YPd3Ge (P4mm), +3% biaxial strain in the (001) plane by PBEsol => density of states within about 0.2 eV of the Fermi energy 0.558 states/eV per atom, strain energy 12.10 meV/atom, mean biaxial stress (tension positive) 3.300 GPa
WReSe4 (P-6m2) by LDA (remark: doubtful: it includes the strain energy of another functional's geometry) => heat of formation -0.35 eV per atom
Ba2ZrPbO6 (Fm-3m) by LAK (remark: doubtful) => m_h* (harmonic average over directions) 1.329 m0
marcasite-type ruthenium diantimonide (Pnnm) by LDA => incompressibility 137 GPa
CrAl3O6 (R3), at 6 GPa by PET-OMat-S (machine-learned potential) => mean atomic volume 8.9 Å3/atom
AlTaO4 (aluminum tantalate) (P-421m) by PBE (remark: doubtful: it includes the strain energy of another functional's geometry) => heat of formation -2.85 eV per atom
La2YAlO6 (P-6m2), on the lattice of La2ScAlO6 by PBEsol0 => calculated lowest direct band-gap energy E_dir 6.046 eV
LaSb5O12 (R-3m) by PBE (remark: doubtful: it includes the strain energy of another functional's geometry) => heat of formation -1.47 eV per atom